First-principles data

compound & case & functional & remark & result \\
\hline
reaction Hf(MeCp)2(CH3)* → Hf(MeCp)(CH3)* + (MeCp)* on Si-terminated HfSi(210) (axes b < c < a) & - & rev-vdW-DF2 & this method missed its lab check & activation energy from the adsorbed reactant 0.35 eV \\
gas-phase dissociation Co(vtms)(CO)(NO) → Co(CO)(NO) + SiMe3(vinyl) & vtms: vinyltrimethylsilane & B2GP-PLYP-D3(BJ)//ωB97X-D3(BJ) & not checked against measurements & energy required to break the bond at T = 0 K 1.50 eV \\
Ni(CO)$_{4}$* → Ni(CO)$_{3}$* + CO* on the (110) face of NiAl, Al/Ni-terminated, with 4.3 C$_{2}$H$_{5}$ nm⁻² preadsorbed & 0.94 nm² cell & r2SCAN+rVV10//rev-vdW-DF2 & the same calculation in rev-vdW-DF2 missed its lab check on clean surfaces' barriers; the layer rearranges into a higher form than its reference, and a lower one may exist & activation energy from the adsorbed reactant 0.09 eV \\
amorphous Ta2O5 & reaction Ta-O + HCl → Ta-Cl + H-O of one molecule with one Ta-O bond, at one 1.92 Å bond picked for a low product, with the attacked Ta bonded to 5 O, and the leaving O to 2 Ta at an angle of 132° to the bond & PBE0-D3(BJ) on r2SCAN+rVV10 geometries & a learned potential made the glass & calculated gamma-point energy gap of the simulation cell before exposure to the molecule 5.52 eV \\